Simulation summary

When rocksalt-structured AlN with substitutional Er at a cation fraction of 50% (stress-free, Al<sub>24</sub>Er<sub>24</sub>N<sub>48</sub> SQS supercell, one configuration) is calculated with r²SCAN (remark: the same calculation in r2SCAN+rVV10 missed its lab check), the energy difference from the wurtzite phase, E − E<sub>wurtzite</sub> is 233.8 meV per formula unit.

We ran HSE06 on r²SCAN+rVV10 geometries on rock salt GaN with Sc on 25% of the cation sites (stress-free, one quasi-random Ga36Sc12N48 cell) (remark: the same calculation in r2SCAN+rVV10 missed its lab check) and found that its energy difference from the wurtzite phase, E − E<sub>wurtzite</sub> is 536.8 meV per formula unit.

We ran HSE06 on r²SCAN+rVV10 geometries on rs-Al<sub>0.75</sub>Sc<sub>0.25</sub>N doped with 2.08 cation% Zn and 2.08 anion% O (stress-free, Al<sub>35</sub>Sc<sub>12</sub>ZnN<sub>47</sub>O SQS supercell, one configuration) (remark: the same calculation in r2SCAN+rVV10 missed its lab check) and found that its energy difference from the wurtzite phase, E − E<sub>wurtzite</sub> is 170.4 meV per formula unit.

We ran r²SCAN+rVV10 on Al<sub>0.67</sub>Sc<sub>0.33</sub>N:Zn (rock salt, 6.25 cation% Zn, 2.08% of N sites vacant for charge compensation) (stress-free, Al<sub>29</sub>Sc<sub>16</sub>Zn<sub>3</sub>N<sub>47</sub> SQS supercell, one configuration) (remark: this method missed its lab check) and found that its energy difference from the wurtzite phase, E − E<sub>wurtzite</sub> is 98.3 meV per formula unit.

We ran r²SCAN+rVV10 on sphalerite-structure GaN:Nd (4.17 at.% of cations) (stress-free, Ga<sub>46</sub>Nd<sub>2</sub>N<sub>48</sub> SQS supercell, one configuration) (remark: not checked against measurements) and found that its energy difference from the wurtzite phase, E − E<sub>wurtzite</sub> is 19.8 meV per formula unit.

We ran DFT-LDA on sphalerite-structure AlN:Sb (16.7 at.% of cations) (stress-free, Al<sub>40</sub>Sb<sub>8</sub>N<sub>48</sub> SQS supercell, one configuration) (remark: not checked against measurements) and found that its energy difference from the wurtzite phase, E − E<sub>wurtzite</sub> is 7.6 meV per formula unit.

When layered hexagonal (held flat) AlN with Mg on 16.7% of the cation sites and Hf on 16.7% of the cation sites (stress-free, one quasi-random Al32Mg8Hf8N48 cell) is calculated with DFT-LDA (remark: not checked against measurements), the energy difference from the wurtzite phase, E − E<sub>wurtzite</sub> is 55.6 meV per formula unit.

When zinc blende AlN with Sc on 16.7% of the cation sites (stress-free, one quasi-random Al40Sc8N48 cell) is calculated with r²SCAN (remark: not checked against measurements), the energy difference from the wurtzite phase, E − E<sub>wurtzite</sub> is 95.2 meV per formula unit.

We ran r²SCAN+rVV10 on layered hexagonal GaN (layers constrained to be planar) doped with 6.25% Zn on the cation sublattice and charge-compensated by 2.08% vacancies on the N sublattice (stress-free, Ga<sub>45</sub>Zn<sub>3</sub>N<sub>47</sub> SQS supercell, one configuration) (remark: not checked against measurements) and found that its energy difference from the wurtzite phase, E − E<sub>wurtzite</sub> is 442.8 meV per formula unit.

We ran GGA-PBEsol on zinc-blende GaN co-doped with 8.33% Mg on the cation sublattice and 8.33% O on the anion sublattice (stress-free, Ga<sub>44</sub>Mg<sub>4</sub>N<sub>44</sub>O<sub>4</sub> SQS supercell, one configuration) (remark: not checked against measurements) and found that its energy difference from the wurtzite phase, E − E<sub>wurtzite</sub> is 6.3 meV per formula unit.

We ran r²SCAN+rVV10 on zinc blende ZnO doped with Sc on 4.17% of cation sites, charge-compensated by cation vacancies on 2.08% of cation sites (stress-free, Zn<sub>45</sub>Sc<sub>2</sub>O<sub>48</sub> SQS supercell, one configuration) (remark: not checked against measurements) and found that its energy difference from the wurtzite phase, E − E<sub>wurtzite</sub> is 21.1 meV per formula unit.

We ran GGA-PBEsol on rocksalt-structured AlN with substitutional Ga at a cation fraction of 50% (stress-free, Al<sub>24</sub>Ga<sub>24</sub>N<sub>48</sub> SQS supercell, one configuration) (remark: the same calculation in r2SCAN+rVV10 missed its lab check) and found that its energy difference from the wurtzite phase, E − E<sub>wurtzite</sub> is 576.3 meV per formula unit.

When zinc-blende AlN co-doped with 2.08% Be on the cation sublattice and 2.08% O on the anion sublattice (stress-free, Al<sub>47</sub>BeN<sub>47</sub>O SQS supercell, one configuration) is calculated with GGA-PBEsol (remark: not checked against measurements), the energy difference from the wurtzite phase, E − E<sub>wurtzite</sub> is 44.3 meV per formula unit.

We ran HSE06 on r²SCAN+rVV10 geometries on Zn-Zr co-doped h-BN-like GaN (16.7% Zn, 16.7% Zr of cation sites), constrained to be planar (stress-free, Ga<sub>32</sub>Zn<sub>8</sub>Zr<sub>8</sub>N<sub>48</sub> SQS supercell, one configuration) (remark: not checked against measurements) and found that its energy difference from the wurtzite phase, E − E<sub>wurtzite</sub> is 278.7 meV per formula unit.

When Zn+Hf co-substituted rocksalt AlN (cation-site fractions: 25% Zn, 25% Hf) (stress-free, Al<sub>24</sub>Zn<sub>12</sub>Hf<sub>12</sub>N<sub>48</sub> SQS supercell, one configuration) is calculated with GGA-PBEsol (remark: the same calculation in r2SCAN+rVV10 missed its lab check), the energy difference from the wurtzite phase, E − E<sub>wurtzite</sub> is 133.4 meV per formula unit.

When Be/O co-doped Al<sub>0.75</sub>Sc<sub>0.25</sub>N (4.17% Be on metal sites, 4.17% O on anion sites) constrained to the flat-layered hexagonal geometry (stress-free, Al<sub>34</sub>Sc<sub>12</sub>Be<sub>2</sub>N<sub>46</sub>O<sub>2</sub> SQS supercell, one configuration) is calculated with GGA-PBEsol (remark: not checked against measurements), the energy difference from the wurtzite phase, E − E<sub>wurtzite</sub> is 84.5 meV per formula unit.